Simulation summary

We ran HSE06 on a near-interface V_Si at SiO2/4H-SiC(11-20) (d = 0.7 Å into 4H-SiC (interface 1), bonds to 3 C + 1 O) (remark: one site in one model; the defect moves or rebonds away from this site) and found that its total spin moment in charge state 0 is 0.00 Bohr magnetons and its minimum carbon–carbon separation across the vacancy in the 0 charge state is 1.54 Å.